Simulation summary

Calculations on N on the O site (N_O) (site 1 of 4) in ordered CuGa₀.₇₅Al₀.₂₅O₂ (P-3m1, trigonal) (x_N = 3.12%) with r²SCAN+D3(BJ)-ATM yield a net spin magnetization integrated over the cell of 1 μ_B and a largest single-site spin moment (m_max) of 0.174 μ_B.
With r²SCAN+rVV10, we obtain for Mn on the Sb site (Mn_Sb) (5-fold site) in stibnite Sb₂S₃ (Pnma, orthorhombic) (substitution level 1/16) a net spin magnetization integrated over the cell of 4 μ_B and a largest single-site spin moment (m_max) of 3.737 μ_B.
Calculations on Mo on the Fe site (Mo_Fe) in L12 FePd₃ (substitution level 1/8) with DFT (PBEsol) (remark: doubtful) yield a net spin magnetization integrated over the cell of 31.2 μ_B.
Calculations on Sn on the vanadium site (Sn_V) in scheelite-type LuVO₄ (I4₁/a, tetragonal) (substitution level 1/4) with r²SCAN+D3(BJ)-ATM yield a net spin magnetization integrated over the cell of 1 μ_B and a largest single-site spin moment (m_max) of 0.145 μ_B.
Calculations on Mo on the Sb site (Mo_Sb) in double perovskite Ba₂YSbO₆ (substitution level 1/4) with rMS-RPBEl yield a net spin magnetization integrated over the cell of 0.999 μ_B and a largest single-site spin moment (m_max) of 0.800 μ_B.
Calculations on P substituting for Sn in Sr2SnO4 (P42/ncm) (1 in 4) with DFT (PBEsol) (remark: doubtful) yield a net spin magnetization integrated over the cell of 0.371 μ_B and a largest single-site spin moment (m_max) of 0.069 μ_B.
With SCAN+rVV10, we obtain for a neutral F vacancy (V_F) (site 3 of 6) in BaBi₂F₁₂ (P-1, triclinic) (supercell of 30 atoms) a net spin magnetization integrated over the cell of 1 μ_B and a largest single-site spin moment (m_max) of 0.242 μ_B.
With PBEsol+SOC, we obtain for vanadium on the Ti site in TiMoSTe₃ (P3m1, trigonal) (substitution level 1/4) (remark: doubtful: the moment doesn't fit the electron count, so bands are partly filled on this k-mesh) a net spin magnetization integrated over the cell of 1.649 μ_B, a largest single-site spin moment (m_max) of 1.086 μ_B and a highest atom-resolved orbital moment m_L in absolute value of 0.115 μ_B.
Calculations on a neutral native Li interstitial (Liᵢ) in LiLa₂FeO₆ (R-3, rhombohedral) (supercell of 40 atoms) with DFT (PBEsol) (remark: not the ground state) yield a net spin magnetization integrated over the cell of 11 μ_B and a largest single-site spin moment (m_max) of 2.112 μ_B.
Calculations on N on the O site (N_O) (site 1 of 2) in tavorite FeSO₄F (C2/c, monoclinic) (substitution level 1/16) with DFT (r2SCAN) (remark: not the ground state) yield a net spin magnetization integrated over the cell of 19 μ_B and a largest single-site spin moment (m_max) of 4.130 μ_B.
With LDA+U, we obtain for Hf on the Sc site (Hf_Sc) (site 1 of 2) in Sc₂TiO₅ (Cmc2₁, orthorhombic) (substitution level 1/12) a net spin magnetization integrated over the cell of 1 μ_B and a largest single-site spin moment (m_max) of 0.705 μ_B.
With DFT (PBEsol), we obtain for Se substituting for N (site 1 of 2) in alpha-SrCN2 (Pnma) (1 in 16) a net spin magnetization integrated over the cell of 1 μ_B and a largest single-site spin moment (m_max) of 0.121 μ_B.
Calculations on Nb substituting for In in zinc-blende InAs (F-43m) (12.5% Nb) with DFT (PBEsol) (remark: doubtful: the moment doesn't fit the electron count, so bands are partly filled on this k-mesh) yield a net spin magnetization integrated over the cell of 1.781 μ_B and a largest single-site spin moment (m_max) of 1.007 μ_B.
Calculations on In on the W site (In_W) in a sheet of WSe₂ (substitution level 1/12) with DFT (LDA) (remark: doubtful: the moment doesn't fit the electron count, so bands are partly filled on this k-mesh) yield a net spin magnetization integrated over the cell of 0.851 μ_B and a largest single-site spin moment (m_max) of 0.089 μ_B.
Calculations on a neutral Al vacancy (V_Al) (site 1 of 3) in YGaAl₆N₈ (P-42m, tetragonal) (supercell of 32 atoms) with DFT (PBEsol) (remark: doubtful: the cell, or its vacuum, may be too small for this result) yield a net spin magnetization integrated over the cell of 1 μ_B and a largest single-site spin moment (m_max) of 0.352 μ_B.
With hybrid DFT (HSE06), we obtain for a neutral Cr-on-Nb antisite (Cr_Nb) (next to 5 N) in Nb₄Cr₄CN₃ (Amm2, orthorhombic) (supercell of 24 atoms) (remark: doubtful) a net spin magnetization integrated over the cell of 2.997 μ_B and a largest single-site spin moment (m_max) of 2.800 μ_B.
Calculations on Cl substituting for Se (site 5 of 6) in Rb2ZnP2Se6 (P-1) (1 in 24) with DFT (PBEsol) yield a net spin magnetization integrated over the cell of 1 μ_B and a largest single-site spin moment (m_max) of 0.203 μ_B.
With DFT (r2SCAN), we obtain for a neutral Sr vacancy (V_Sr) in SrGeSe₃ (C2/m, monoclinic) (supercell of 30 atoms) a net spin magnetization integrated over the cell of 2.001 μ_B and a largest single-site spin moment (m_max) of 0.207 μ_B.
Calculations on a neutral Hg vacancy (site 1 of 2) in Hg2Zn5S6Te (R3m) (42-atom cell) with DFT (r2SCAN) (remark: doubtful: the moment doesn't fit the electron count, so bands are partly filled on this k-mesh) yield a net spin magnetization integrated over the cell of 0.666 μ_B and a largest single-site spin moment (m_max) of 0.086 μ_B.
Calculations on Zr on the vanadium site (Zr_V) in palmierite-type Ba₃V₂O₈ (substitution level 1/4) with DFT (PBEsol) yield a net spin magnetization integrated over the cell of 1 μ_B and a largest single-site spin moment (m_max) of 0.362 μ_B.
With DFT (PBEsol), we obtain for the neutral H interstitial (Hᵢ) in Cu₂MnZrS₄ (Fmm2, orthorhombic) (supercell of 32 atoms) a net spin magnetization integrated over the cell of 1 μ_B and a largest single-site spin moment (m_max) of 3.910 μ_B.
With vdW-DF-C09, we obtain for a neutral As vacancy in SrAs (Immm) (32-atom cell) (remark: doubtful) a net spin magnetization integrated over the cell of 0.495 μ_B and a largest single-site spin moment (m_max) of 0.085 μ_B.
With DFT (PBEsol), we obtain for Zr on the Al site (Zr_Al) in inverse Heusler Mn₂CoAl (F-43m, cubic) (substitution level 1/8) (remark: doubtful: the moment doesn't fit the electron count, so bands are partly filled on this k-mesh) a net spin magnetization integrated over the cell of 16.85 μ_B and a largest single-site spin moment (m_max) of 2.523 μ_B.
Calculations on O on the F site (O_F) in MnTiF₆ (Fm-3m, cubic) (substitution level 1/24) with r²SCAN+rVV10 yield a net spin magnetization integrated over the cell of 19 μ_B and a largest single-site spin moment (m_max) of 4.365 μ_B.
Calculations on Pb on the Bi site (Pb_Bi) in Cs₃Bi₂Cl₉ (P321, trigonal) (substitution level 1/4) with DFT (PBEsol) yield a net spin magnetization integrated over the cell of 0.998 μ_B and a largest single-site spin moment (m_max) of 0.172 μ_B.
With r²SCAN+D3(BJ)-ATM, we obtain for Ir on the Pd site (Ir_Pd) (6-fold site) in MgPd₃O₆ (Cmmm, orthorhombic) (substitution level 1/12) a net spin magnetization integrated over the cell of 1 μ_B and a largest single-site spin moment (m_max) of 0.508 μ_B.
Calculations on Sn on the Nb site (Sn_Nb) in Ba₂LaNbO₆ (C2/m, monoclinic) (x_Sn = 25%) with BEEF-vdW yield a net spin magnetization integrated over the cell of 1 μ_B and a largest single-site spin moment (m_max) of 0.076 μ_B.
With BEEF-vdW, we obtain for Br on the Te site (Br_Te) in MoSTe (P-6m2, hexagonal) (substitution level 1/8) (remark: doubtful: this method may have relaxed the cell to another structure than the given one) a net spin magnetization integrated over the cell of 0.321 μ_B and a largest single-site spin moment (m_max) of 0.069 μ_B.
Calculations on Ni on the Co site (Ni_Co) in ZnCo₂O₄ (I4₁/amd, tetragonal) (substitution level 1/8) with PBEsol+SOC yield a net spin magnetization integrated over the cell of 0.999 μ_B, a largest single-site spin moment (m_max) of 0.807 μ_B and a highest atom-resolved orbital moment m_L in absolute value of 0.066 μ_B.
Calculations on N on the O site (N_O) (site 2 of 3) in KLaTi₂O₆ (P4/mmm, tetragonal) (x_N = 16.7%) with LAK yield a net spin magnetization integrated over the cell of 1 μ_B and a largest single-site spin moment (m_max) of 0.577 μ_B.
Calculations on Cl on the O site (Cl_O) (5-fold site) in orthorhombic LaVO₃ (substitution level 1/24) with DFT (r2SCAN) (remark: not the ground state) yield a net spin magnetization integrated over the cell of 17 μ_B and a largest single-site spin moment (m_max) of 1.800 μ_B.
With DFT (r2SCAN), we obtain for Se on the Al site (Se_Al) in cubic double perovskite Sr₂AlNbO₆ (substitution level 1/4) (remark: doubtful) a net spin magnetization integrated over the cell of 0.333 μ_B and a largest single-site spin moment (m_max) of 0.086 μ_B.